{"compound": "cubic Cu", "space_group": "#225", "system": "substitutional Zn (Cu site) at the 1/2⟨110⟩ dislocation of edge character, 1/2⟨110⟩(111) slip system, dislocation line along ⟨112⟩, one defect every 8.7 Å along the dislocation", "method": "RPBE on PBEsol geometries", "remark": "the same calculation in r2SCAN missed its lab check", "segregation energy to the dislocation, sign chosen so that positive means attraction [eV]": 0.08}
{"compound": "an isolated pair of neutral Be and W atoms", "system": "lowest electronic state found", "method": "scalar-relativistic r2SCAN", "energy difference ΔE between the second-lowest and lowest electronic configurations found at a separation of 1.8 Å [eV]": 0.15, "energy difference ΔE between the second-lowest and lowest electronic configurations found at a separation of 2 Å [eV]": 0.72}
{"compound": "F⁻ formation from gaseous RuF2(NH2) by electron-induced ion-pair dissociation, leaving RuF(NH2)⁺", "method": "PBE0-D3(BJ)//ωB97X-D3(BJ)", "remark": "not checked against measurements; a ground state's spin is unsure", "0 K thermochemical threshold energy [eV]": 9.26}
{"compound": "lithium- and titanium-codoped wurtzite AlN, with 2.08% and 4.17% of cation sites occupied, respectively", "system": "zero stress, one Al45Ti2LiN48 special quasirandom structure (SQS), single-domain", "method": "LDA", "remark": "not checked against measurements", "piezoelectric coefficient e33 [C/m²]": 1.79, "piezoelectric coefficient e31 [C/m²]": -0.66, "piezoelectric coefficient e15 [C/m²]": -0.34, "thin-film piezoelectric stress constant e31,f (clamped) [C/m²]": -1.29}
{"compound": "AlN in the flat-layer P6_3/mmc-type hexagonal structure (planarity imposed), with Mg on 25% and Ta on 12.5% of cation sites", "system": "wz (0001) in-plane lattice, ε∥ = 0%, 1 SQS, Al30Mg12Ta6N48", "method": "r2SCAN+rVV10", "volume per cation site [Å³]": 20.01, "c/a ratio": 1.388, "(σxx + σyy)/2 with z along the plane normal, tensile positive [GPa]": -27.0}
{"compound": "clean Ru(0001)", "system": "reaction [C6H5N]H* + Ru(EtCp)(NC4H4) → [C6H5N]Ru(NC4H4)* + EtCpH (Ru(EtCp)(NC4H4) = (ethylcyclopentadienyl)(pyrrolyl)ruthenium) at a full inhibitor layer of aniline (bound by aniline → C6H6N* + ½ H2; 1.9 per nm²), supercell area of 1.57 nm²", "method": "r2SCAN+rVV10", "remark": "not checked against measurements; a higher saddle may lie on the way; other bonds change too", "TS energy relative to separated reactants [eV]": 0.16, "activation barrier from the adsorbed state [eV]": 1.94}
{"compound": "amorphous SiO2 with 4.1 OH per nm²", "system": "MoO2Cl2 adsorbed on a full inhibitor layer of acetic acid (bound by AcOH + OH* → C2H3O2* + H2O; 3.4 per nm²), less one molecule per cell,, 1.45 nm² cell", "method": "transition-state theory on ωB97M-V//r2SCAN+rVV10", "remark": "not checked against measurements; one patch of a glass that a learned potential made; the slab has a lower form; with estimated vibrations", "activation energy for molecular desorption from the Arrhenius equation at 400 °C [eV]": 0.86, "log10 of the rate coefficient for molecular desorption in s⁻¹ at 250 °C": 9.3, "log10 of the rate coefficient for molecular desorption in s⁻¹ at 400 °C": 11.2, "log10 of the rate coefficient for molecular desorption in s⁻¹ at 550 °C": 12.3}
{"compound": "amorphous indium gallium zinc oxide with an atomic ratio of In:Ga:Zn = 1:3:2", "system": "O atom (bonded to 1 Ga and 2 Zn at 1.79 to 1.94 Å) (the lower in coupling of 2 such), sample 2, generated by quenching, no defect introduced", "method": "LAK on r2SCAN geometries", "remark": "such values missed their lab check; a learned potential made the glass", "C_Q(¹⁷O) [MHz]": 4.18}
{"compound": "P-3m1 Pt2Al3(01-12) under a thin melt-quenched TiN layer", "system": "surface cell of 151 Å², layer of 44 atoms/nm², ensemble average over 2 samples", "method": "LAK + Boltzmann transport", "remark": "the same calculation in r2SCAN missed its lab check on pure metals; a learned potential made the layer; so thin a layer can crystallize, which makes the result depend on the cell", "degree of diffuse electron scattering, 1 - p (0 when purely specular)": 0.877, "direction-averaged (ρ − ρ_bulk)·d per surface of a thick film [μΩ cm nm]": 25.55, "(ρ_film − ρ0)·t/2 for a thick film with two identical surfaces, j ∥ [2-1-10] [μΩ cm nm]": 19.03, "(ρ_film − ρ0)·t/2 for a thick film with two identical surfaces, j ∥ [01-1-1] [μΩ cm nm]": 32.08}
{"compound": "cubic AlRu", "space_group": "#221", "system": "gallium on an aluminum site at an antiphase domain boundary lying on (110), R = 1/2[1-11], after in-plane sliding away from the ideal structure", "method": "r2SCAN", "dNN(Ga), site closest to fault plane [Å]": 2.547, "shortest interatomic distance to Ga at a site far from the fault [Å]": 2.577, "relaxation volume Ω_rel in the bulk-like region distant from the fault [Å³]": 0.5}
{"compound": "gaseous Ga(vinyl)3⁻", "system": "doublet, anion of: trivinylgallium", "method": "ωB97X-D3(BJ)", "central atom–ligand distance d(Ga–C) [Å]": 1.991, "C–Ga–C angle [degrees]": 114}
{"compound": "antipolar Pbca HfO2 (100) slab in vacuum (6 cation layers)", "system": "Miller indices referred to a 10.0 × 5.2 × 5.0 Å cell, NH substituted for O, 1 per 26 Å² surface cell on each side", "method": "one-shot HSE06 on r2SCAN+rVV10 orbitals and geometries", "remark": "not checked against measurements", "γ_surf (mean of both faces, relative to the crystal and free NH3 and H2O at 0 K) [J/m²]": 2.59, "E_rel w.r.t. bulk monoclinic P21/c, NH3(g) and H2O(g) at 0 K [meV per cation]": 764.6, "polymorph energy of the bulk from which the slab was cut, measured from the monoclinic (P21/c) bulk [meV per cation]": 56.9, "surface functionalization energy per O replaced by NH (from the bare film, reactant NH3, byproduct H2O, negative if downhill) [eV]": 1.033}
{"compound": "Nb2O5 with an amorphous structure", "system": "one Ar atom", "method": "transition-state theory on rev-vdW-DF2 on r2SCAN+rVV10 geometries", "remark": "not checked against measurements; a learned potential made the glass; uncertain by an order of magnitude or more; a real film may be far more permeable; in some cells the top is approximate, as no saddle converged", "log10 permeability in mol/(m s Pa) at 25 °C (dilute-gas limit, median of 5 cells)": -53.6, "log10 permeability in mol/(m s Pa) at 200 °C (dilute-gas limit, median of 5 cells)": -39.0, "log10 permeability in mol/(m s Pa) at 400 °C (dilute-gas limit, median of 5 cells)": -31.7}
{"compound": "gaseous P(OH)3", "system": "name: trihydroxyphosphine", "method": "binary-encounter-Bethe (BEB) theory on Hartree-Fock orbitals with an ωB97M-V threshold", "remark": "not checked against measurements", "total electron impact ionisation cross-section at 70 eV [Å²]": 7.72, "total electron impact ionisation cross-section at 100 eV [Å²]": 7.87, "total electron impact ionisation cross-section at 200 eV [Å²]": 6.68, "total electron impact ionisation cross-section at 500 eV [Å²]": 4.13, "total electron impact ionisation cross-section at 1000 eV [Å²]": 2.56}
{"compound": "one added water molecule (whole or as two hydroxyls) in amorphous InGaZnO4 of low density (4.75 g/cm³)", "system": "at a site beside a void where it rests at charge 0 as two hydroxyls, with O bonded to Zn at 2.00 Å, In at 2.30 Å, In at 2.51 Å, and O bonded to Zn at 2.01 Å, In at 2.19 Å", "method": "HSE06", "remark": "a learned potential made the glass; not checked against measurements, and a related check on crystals missed; one site in one model", "energy of two hydroxyls relative to the intact molecule [eV]": -0.16}
{"compound": "alpha-Al2O3", "space_group": "R-3c", "system": "C on Al's site next to C on O's site, charge -3, C1 symmetry, atom: the other of the defect's two C, with 1 C and 1 Al as neighbours", "method": "r2SCAN", "Einstein wavenumber ν̃_E in the stiffest direction with the remaining atoms held fixed [1/cm]": 1375, "middle principal Einstein frequency of the atom with the rest of the lattice held fixed [1/cm]": 575, "single-atom vibrational frequency in the softest direction with all other atoms frozen [1/cm]": 483}
{"compound": "an isolated pair of neutral Kr and Pt atoms", "system": "lowest electronic state found, positive if the Pt end is positive", "method": "scalar-relativistic r2SCAN", "dipole moment at R = 2.4 Å [D]": -1.13, "dipole moment at R = 2.6 Å [D]": -2.03}
{"compound": "freestanding (0001)-oriented film of wurtzite AlN (P63mc, 4 cation layers thick)", "system": "bare, faces named by its polarization as cut", "method": "LDA on r2SCAN+rVV10 geometries", "remark": "not checked against measurements; the film left that phase as it relaxed, and what it became depends on the search", "surface excess energy per unit area relative to the parent crystal, averaged over both sides [J/m²]": 2.228, "ΔE vs. bulk WZ (P63mc) [meV per cation]": 579.3, "vacuum level of the positively polarized surface relative to the negatively polarized surface [eV]": -0.02}
{"compound": "CH3C(O)CHC(CH2)O* ⟶ CH3C(O)CHCCH2* + O* at the Si-terminated (011) facet of PtSi (lattice constants b < a < c)", "method": "harmonic transition-state theory on RPBE//rev-vdW-DF2", "log10 kf(200 °C) in s⁻¹": 2.5, "log10 kf(300 °C) in s⁻¹": 4.5, "log10 kf(400 °C) in s⁻¹": 5.9}
{"compound": "isolated Au atom on suspended defect-free single-layer 2H-WSe2, strained 2% biaxially in tension", "system": "at the highest point of the minimum-energy path through the sheet", "method": "r2SCAN+rVV10", "sheet distortion energy (E_dist) [eV]": 5.03}
{"compound": "cubic Ta", "space_group": "#229", "system": "Re_Ta at the unstable stacking fault along the 1/2[1-11] slip path on (110)", "method": "PBEsol on r2SCAN geometries", "remark": "not checked against measurements", "ΔE_seg (site adjacent to the fault plane, nearest position, negative = segregation favored) [eV]": 0.339, "E_seg at the most stable site near the fault, negative for binding [eV]": 0.004}
{"compound": "the gas-phase dissociative ionization e⁻ + Te(tBu)2 → Te(tBu) + tBu⁺ + 2 e⁻", "method": "ωB97M-V//ωB97X-D3(BJ)", "remark": "not checked against measurements", "0 K thermochemical threshold energy [eV]": 8.51}
{"compound": "N on O's site in amorphous In-Ga-Zn oxide (In:Ga:Zn = 1:1:2)", "system": "mean over 4 sites with 2 Ga + 1 Zn around the replaced O", "method": "HSE06", "remark": "a learned potential made the glass; not checked against measurements, and a related check on crystals missed; the RPA puts such levels lower in energy", "transition level ε(+/-) measured down from the CBM [eV]": 0.94}
{"compound": "4H-SiC", "space_group": "P63mc", "system": "W on Si's site, on the quasi-cubic site of Si, net spin 1 μB at charge +1 and 2 μB at charge 0", "method": "HISS", "remark": "such values missed their lab check", "emission linewidth at 0 K for electron capture by the +1 charge state [eV]": 0.38, "PL FWHM (0 K, hole capture, initial charge 0) [eV]": 0.39}